Calculated properties

According to DFT (PBEsol), Ga1 Li2 O4 Sc1 (space group #10) has a lowest zone-centre optic mode frequency (negative when imaginary) of 126.3 cm⁻¹, an average high-frequency dielectric constant of 4.051 and a static refractive index n(0) averaged over directions of 2.013.
According to DFT (PBEsol), Bi1 K1 Mg1 (space group #129) (under 8 GPa pressure) has a lowest zone-centre optic mode frequency (negative when imaginary) of 59.44 cm⁻¹.
According to DFT (r2SCAN), stannite-type Cu2HgGeS4 (under biaxial strain of -0.5% in the (110) plane) has a lowest zone-centre optic mode frequency (negative when imaginary) of 43.02 cm⁻¹.
According to hybrid DFT (HSE06), Li2 S1 Se2 Si1 (space group #36) (at the lattice parameters of Li2GeSSe2) has a lowest zone-centre optic mode frequency (negative when imaginary) of 60.96 cm⁻¹.
According to DFT (PBEsol), AlB2-type NbB2 (space group P6/mmm) has a lowest zone-centre optic mode frequency (negative when imaginary) of 434.4 cm⁻¹.
According to DFT (PBEsol), ordered Hg0.5Cd0.5Se0.75Te0.25 (space group #6) (under biaxial strain of -0.75% in the (100) plane) has a lowest zone-centre optic mode frequency (negative when imaginary) of 20.15 cm⁻¹.
At the DFT (r2SCAN) level, Cd1 Pb2 S2 Se1 (space group #156) shows a lowest zone-centre optic mode frequency (negative when imaginary) of 44.48 cm⁻¹.
At the DFT (PBEsol) level, F2 Se1 Th1 (space group #59) shows a lowest zone-centre optic mode frequency (negative when imaginary) of 72.01 cm⁻¹, an average high-frequency dielectric constant of 6.222 and a static refractive index n(0) averaged over directions of 2.494.
At the DFT (PBEsol) level, Rh2PdAuNi4Ge4 (space group I4mm) (+1.6% biaxial strain in the (001) plane, other dimensions held) shows a lowest zone-centre optic mode frequency (negative when imaginary) of 59.37 cm⁻¹.
According to hybrid DFT (HSE06), NiAs-type ScTe (+1.5% uniaxial deformation along [11-20]) has a lowest zone-centre optic mode frequency (negative when imaginary) of 120.6 cm⁻¹.
According to DFT (PBEsol), Ga2AlBP4 (space group P3m1) (+3% biaxial strain in the (10-10) plane, other dimensions held) has a lowest zone-centre optic mode frequency (negative when imaginary) of 71.62 cm⁻¹.
According to hybrid DFT (HSE06), Ta1 W5 (space group #65) (-1.2% uniaxial deformation along [001]) has a lowest zone-centre optic mode frequency (negative when imaginary) of 155.4 cm⁻¹.
According to MACE-MPA-0 (machine-learned potential), LiZn2GaO4 (space group I-42m) has a lowest zone-centre optic mode frequency (negative when imaginary) of 147.6 cm⁻¹.
At the DFT (r2SCAN) level, spinel MgTi2O4 (+1% uniaxial deformation along [001]) shows a lowest zone-centre optic mode frequency (negative when imaginary) of 182.4 cm⁻¹.
At the DFT (r2SCAN) level, ordered In1.5Al0.5Se3 (space group #146) shows a lowest zone-centre optic mode frequency (negative when imaginary) of 53.71 cm⁻¹.
At the GFN1-xTB (tight binding) level, ordered Ge0.125Si0.875C (space group #216) shows a lowest zone-centre optic mode frequency (negative when imaginary) of 183.1 cm⁻¹.